Crystal  Space group  Case  Method  Energy of formation [eV]
monoclinic HfTiO4 (hafnium titanate)  #7  neutral hydrogen interstitial defect, 24-atom simulation cell, with respect to the elemental phases  PBEsol  0.96
Ti8Si5Ge3  P2/m  neutral Ge vacancy (site 1 of 2), 32-atom cell, from the pure elements  r²SCAN  1.83
trigonal HfSe4Ti  #164  neutral hydrogen interstitial defect, 24-atom simulation cell, with respect to the elemental phases  PBE+D3(BJ)  0.61
monoclinic As2Sb2SeTe5  #8  neutral native arsenic interstitial, 30-atom simulation cell, with respect to the elemental phases  LDA  1.71